| formula | space group | system | method | remark | result |
|---|---|---|---|---|---|
| tetragonal ordered NaBr0.5Cl0.5 | P4/mmm | - | PET-OMat-S (machine-learned potential) | - | formation energy referenced to the Fm-3m phases of NaCl and NaBr 11.08 meV per atom |
| SrO2 | Cmcm | Rb substituting for Sr, 1 in 12 | DFT (PBEsol) | doubtful: the moment doesn't fit the electron count, so bands are partly filled on this k-mesh | net magnetic moment of the simulation cell (spin only) 0.777 μ_B; largest local spin magnetic moment μ_spin 0.102 μ_B |